In5Ga2N7 (indium gallium nitride) (No. 160) by DFT-PBEsol -> lowest optical phonon frequency at Γ (imaginary shown as negative) 41.06 1/cm
Mo-Ag-Co-Al compound Mo2Ag2CoAl3 (No. 99) by EAM (force field) -> lowest optical phonon frequency at Γ (imaginary shown as negative) 94.49 1/cm
M-carbon (C) (No. 12) by DFT-PBEsol -> lowest optical phonon frequency at Γ (imaginary shown as negative) 475.4 1/cm
ZrGaCd2 (I4/mmm) by PET-OMAD-S (machine-learned potential) -> lowest optical phonon frequency at Γ (imaginary shown as negative) 60.31 1/cm
Sr2Ni4GeP3 (Amm2) by MACE-MPA-0 (machine-learned potential) -> lowest optical phonon frequency at Γ (imaginary shown as negative) 89.41 1/cm
C7H10O5 (No. 4), P = 2 GPa by PET-MAD-S 1.6+D3(BJ) (machine-learned potential) -> lowest optical phonon frequency at Γ (imaginary shown as negative) 59.11 1/cm
C8H10Se4 (P21) by rVV10 -> lowest optical phonon frequency at Γ (imaginary shown as negative) 23.95 1/cm
LiB (lithium boride) (No. 194) by DFT-PBEsol -> lowest optical phonon frequency at Γ (imaginary shown as negative) 111.1 1/cm
Mn-Bi compound Mn3Bi (No. 63) by MACE-MPA-0 (machine-learned potential) -> lowest optical phonon frequency at Γ (imaginary shown as negative) 58.38 1/cm
CuPbSeF (No. 129) by DFT-PBEsol -> lowest optical phonon frequency at Γ (imaginary shown as negative) 37.76 1/cm
Mg2GeO4 (No. 36) by rigid-ion Morse (force field) -> lowest optical phonon frequency at Γ (imaginary shown as negative) 58.05 1/cm
dhcp Al by EAM (force field) -> lowest optical phonon frequency at Γ (imaginary shown as negative) 84.23 1/cm